Calculated properties

Compound, Space group, System, Theory, Result
half-Heusler PtTiSb, -, -, LDA, modulus of rigidity (G) 37 GPa; modulus of elasticity in tension 102 GPa
MoNbLiO₆, #146, -, r2SCANh, net magnetization 0.00 μB per atom
BWO (Bi₂WO₆), #41, -, HSE06, computed band gap 3.55 eV
InAl2Sb3, Cc, (33-1) surface, r2SCAN+rVV10, E_surf 0.69 J/m²
AlZn₂CuS₄, #82, -, r2SCAN, theoretical density 3.83 g/cm^3; energy relative to the most stable decomposition products 3 meV atom⁻¹; cohesive energy 3.74 eV per atom
Al₂Be₂MgN₄, #164, -, HSE06, computed minimum vertical gap between the valence and conduction bands 4.13 eV; theoretical density 3.20 g/cm^3; energy relative to the most stable decomposition products 89 meV atom⁻¹
MoSr₂O₄, #71, -, r2SCAN+U, bulk modulus B0 142 GPa
NaBaMgGaSe2S2, P-4, -, r2SCAN, theoretical density 3.82 g/cm^3; cohesive energy 3.85 eV per atom
YCu2Zn, P63/mmc, (10-13) surface, r2SCAN, E_vac − EF 3.59 eV
Hg₄Pt, #229, -, G0W0@r2SCAN, "G0W0 electron lifetime at 2 eV 8.1 fs; inelastic mean free path (IMFP) of 2 eV electrons from G₀W₀ 10.0 nm; inelastic mean free path (IMFP) of 5 eV electrons from G₀W₀ 3.1 nm; G0W0 quasiparticle lifetime of holes 2 eV below the Fermi level 13.7 fs; hole λ_inel (2 eV, G₀W₀) 10.2 nm"
Te₂Se, #14, -, r2SCAN, modulus of rigidity (G) 9 GPa; modulus of elasticity in tension 21 GPa
ordered Hf₂Ta₀.₅Nb₀.₅Al, #38, -, r2SCAN, mean atomic volume 19.3 A^3/atom
CsFe3Te3, P-3, -, r2SCAN+rVV10, largest atomic magnetic moment 3.06 Bohr magnetons; saturation magnetization 0.00 T; magnetic energy difference ΔE = E_other − EFM (lowest-energy other order) -39 meV per magnetic atom
magnesium orthovanadate (Mg₃V₂O₈), #64, -, HSE06, net magnetization 0.00 μB per atom
TiUCrO₆, #149, -, HSE06, computed band gap 3.38 eV
Al₂SiCN₂, #36, -, r2SCAN, mean atomic volume 10.4 A^3/atom